- In4Se3S (space group P3m1): PBE+D3(BJ) harmonic mean of the directional hole effective masses 0.130 m_0
- monoclinic Bi5Sb3Se12 (space group Pm), +1.8% shear deformation between [100] and [010]: PBE+D3(BJ) harmonic mean of the directional hole effective masses 2.447 m_0, energy difference ΔE with respect to the unstrained lattice 0.754 meV/atom, τ 0.498 GPa
- β-silicon(IV) bromide, external pressure of 1 GPa: rev-vdW-DF2 (remark: doubtful) harmonic mean of the directional hole effective masses 2.193 m_0
- orthorhombic AlIn2N3 (space group Cmc21): PBE+D4 harmonic mean of the directional hole effective masses 0.299 m_0
- tetragonal ordered Sc0.75In0.25N (space group I4/mmm): PBEsol harmonic mean of the directional hole effective masses 0.496 m_0
- matlockite-type lanthanum oxide chloride, +4.5% (100) biaxial strain, out-of-plane dimension fixed: PBEsol+D3(BJ) (remark: doubtful) harmonic mean of the directional hole effective masses 1.037 m_0
- monoclinic Sn2GeSiO8 (space group Pm), +1.5% biaxial strain parallel to (001): PBE harmonic mean of the directional hole effective masses 1.619 m_0, energy difference ΔE with respect to the unstrained lattice 4.092 meV/atom, mean in-plane stress σ_∥ (positive = tensile) 4.337 GPa
- WMo3O12, sheet, -2% biaxial strain in its plane: PBE harmonic mean of the directional hole effective masses 1.221 m_0, energy difference ΔE with respect to the unstrained lattice 7.225 meV/atom, average in-plane stress σ_2D (+ tensile, − compressive) -3.542 N/m
- orthorhombic Zn2CdS2Se (space group Imm2): PBEsol harmonic mean of the directional hole effective masses 0.308 m_0
- monoclinic As3Ga2AlN6 (space group Cm): PBE (remark: doubtful) harmonic mean of the directional hole effective masses 1.196 m_0
- tetragonal PbCa3F8 (space group P4/mmm): r²SCAN harmonic mean of the directional hole effective masses 3.111 m_0
- β-quartz silicon(IV) oxide: PBE (remark: doubtful) harmonic mean of the directional hole effective masses 2.983 m_0